First-principles data

isolated slab with 6 metal-atom layers built from bulk ferroelectric Pca21 Hf₀.₅Zr₀.₅O₂ in the (001) orientation, polar axis c, Hf and Zr in alternate planes, with 2 × (O added as a peroxide) on each face per 26 Å² cell, faces named by its polarization as cut | LDA on r²SCAN+rVV10 geometries (remark: not checked against measurements; the film left that phase as it relaxed, and what it became depends on the search; rough, as the bare film leaves this phase) | energy change on O₂ uptake by the bare film to form peroxide, per oxygen atom added (negative if favored): -0.169 eV
isolated slab with 8 metal-atom layers built from bulk ferroelectric Pca21 ZrO₂ in the (011) orientation, c-axis polarization, per 38 Å² cell: 1 extra Cl⁻ on the positive side, 1 extra H⁺ on the negative side | r²SCAN+rVV10 (remark: not checked against measurements; rough, as the bare film leaves this phase) | ΔE per surface charge pair added by HCl uptake, vs. the bare slab (negative if favorable): -1.505 eV